DFT results

compound, case, functional, remark, work function [eV]
TaWS2Se2, "ultrathin sheet, +0.8% in-plane uniaxial strain perpendicular to the shortest lattice vector", r²SCAN, doubtful, 5.72
NbS2, "sheet, -3% biaxial strain in its plane", r²SCAN, -, 5.44
SnGeBi4Se8, sheet, GGA-PBE, doubtful, 5.66
ZrVSe2Te2, ultrathin sheet, GGA-PBE, doubtful, 4.97
SnHgTeSe, ultrathin sheet, LDA, doubtful, 4.90
VSn3S8, ultrathin sheet, GGA-PBEsol, "doubtful: a missing or small moment may come from starting with too little spin, or none", 6.09
ZrPtSe3Te, sheet, GGA-PBEsol, doubtful, 4.57
Ta2SiS2, ultrathin sheet, MS2, -, 5.21
TiSnS2Se2, ultrathin sheet, r²SCAN, doubtful, 5.98
NbTe2, ultrathin sheet, r²SCAN, -, 4.74
NbMoS4, "ultrathin sheet, -1% in-plane biaxial strain", LDA, -, 6.20
TaSe2, "sheet, +1% biaxial strain in its plane", GGA-PBEsol, -, 5.48
HfTaSe2Te2, "ultrathin sheet, +1% uniaxial strain along the shortest lattice vector", GGA-PBE, doubtful, 4.38
Mo2Nb2Se3Te5, sheet, GGA-PBEsol, doubtful, 4.77
AuInTe2, ultrathin sheet, r²SCAN, -, 4.18
CrNbS4, ultrathin sheet, optB86b-vdW, not the ground state, 5.86
HfSeTe, ultrathin sheet, PW91, doubtful, 4.83
TaS2, "sheet, +4% biaxial strain in its plane", WC, -, 5.12
C, "ultrathin sheet, +1% in-plane uniaxial strain perpendicular to the shortest lattice vector", r²SCAN, doubtful, 4.30
Fe2SeTe, ultrathin sheet, GGA-PBEsol, doubtful, 4.72
VS2, sheet, LDA, -, 5.67
Re2VS4Se2, ultrathin sheet, GGA-PBE, doubtful, 4.01
GeBiSbS4, ultrathin sheet, GGA-PBE, doubtful, 5.17
HfSnSe4, ultrathin sheet, HSE03, "doubtful: the step to a band edge, which was taken from another method's bands, may not hold here", 6.24